Task: estimate the DD-PBE0 on HSE06 geometries result for a Be interstitial defect paired with a Mn dopant on a Ga site in wurtzite GaN in #186 (charge +1, spin 5/2, about Cs symmetry, nucleus: Ga with 4 N at 1.88 to 2.03 Å and 1 Be at 2.27 Å, 3.6 Å from the atom with the most spin, mean of 2 alike) (remark: the isotropic part lacks core polarization).
Answer: ⁶⁹Ga isotropic hyperfine coupling 9.64 MHz and anisotropic part (A∥ − a_iso)/2 of the ⁶⁹Ga hyperfine interaction 0.60 MHz

Q: What does PBEsol on HSE06 geometries give for a Sn dopant on a Ga site paired with a Be dopant on a Ga site in beta-Ga2O3 in #12 (charge +1, spin 1/2, on the Ga site with 4 O at a mean 1.84 Å and the Ga site with 6 O at a mean 2.00 Å, about Cs symmetry, nucleus: Ga with 6 O at 1.94 to 2.09 Å, 4.18 Å from the atom with the most spin, mean of 2 alike) (remark: the isotropic part lacks core polarization)?
A: The ⁶⁹Ga isotropic hyperfine coupling is -9.04 MHz and the anisotropic part (A∥ − a_iso)/2 of the ⁶⁹Ga hyperfine interaction is 0.21 MHz.